Computed values

Compound, Space group, System, Functional, Result
Au3Cu, Pm-3m, "Ga substituting for Cu, 1 in 8", DFT-PBEsol, electronic density of states near the Fermi level (within about 0.4 eV) 0.308 states/eV per atom
MoWB4, #8, -, DFT-r2SCAN, electronic density of states near the Fermi level (within about 0.4 eV) 0.278 states/eV per atom
TaRu3B, #221, "neutral ruthenium interstitial (Ru_i), 40-atom cell", DFT-HSE06, electronic density of states near the Fermi level (within about 0.4 eV) 0.256 states/eV per atom
Ni2TeSe3, -, "neutral vacancy on the nickel sublattice (V_Ni) (next to 4 Se and 2 Te) in a sheet, 36-atom cell", r2SCAN+rVV10, electronic density of states near the Fermi level (within about 0.4 eV) 0.443 states/eV per atom
ScTiPd2, #123, "neutral vacancy on the titanium sublattice (V_Ti), 32-atom cell", DFT-PBEsol, electronic density of states near the Fermi level (within about 0.4 eV) 1.060 states/eV per atom
MoWTl2O8, #71, -, LAK, electronic density of states near the Fermi level (within about 0.4 eV) 0.279 states/eV per atom
hexagonal Laves phase Be2W, -, "chromium-for-tungsten substitution (Cr_W), 1 in 12", revTPSS, electronic density of states near the Fermi level (within about 0.4 eV) 0.256 states/eV per atom
Mn2Fe2Co3Ni9, #25, "gold-for-nickel substitution (Au_Ni) (site 7 of 9), 5.56% Au", DFT-PBEsol, electronic density of states near the Fermi level (within about 0.4 eV) 1.016 states/eV per atom; spin polarization near the Fermi level -11.99 %; total magnetic moment per cell 40.62 μ_B; highest spin magnetic moment among all atomic sites 2.924 μ_B
TaRhSi, #62, -, DFT-r2SCAN, electronic density of states near the Fermi level (within about 0.4 eV) 0.299 states/eV per atom
Ti2ZnN MAX phase, -, -, HSE12s, electronic density of states near the Fermi level (within about 0.4 eV) 0.371 states/eV per atom
Zr5BSn3, P63/mcm, "neutral Zr vacancy (17-fold site), 36-atom cell", DFT-r2SCAN, electronic density of states near the Fermi level (within about 0.4 eV) 0.606 states/eV per atom
FeIr3, Pm-3m, -, TM, electronic density of states near the Fermi level (within about 0.4 eV) 1.084 states/eV per atom; spin polarization near the Fermi level 26.45 %; highest spin magnetic moment among all atomic sites 2.916 μ_B